First-principles data

formula; case; functional; remark; result
Bi2Ti4O11 (201)/DyCl3 (001); -; r2SCAN+rVV10; -; "work per unit area to separate the interface into two free surfaces 0.48 J m⁻²; shortest interatomic distance across the interface 2.13 angstrom; interfacial dipole -0.39 eV"
TaNi2Ga/AlGaN2 (0001) contact; -; DFT-r2SCAN; -; γ_int 1.61 J m⁻²
Sr2Nb2O7 (010) grown on SnF4 (001); -; r2SCAN+rVV10 with HSE06 band edges; -; "valence band offset of Sr2Nb2O7 with respect to SnF4 4.80 eV; conduction band offset of Sr2Nb2O7 with respect to SnF4 3.31 eV"
C54-TiSi2(010)//Si(001) interface, Ge on Si site; 0.67×10¹⁴ atoms/cm²; DFT-r2SCAN; "the contact is strongly strained; an idealized interface; this method failed its lab check"; "ΔE_seg (bulk Si → interface) -0.11 eV; difference in dopant formation energy, interface minus bulk C54-TiSi2 -0.28 eV"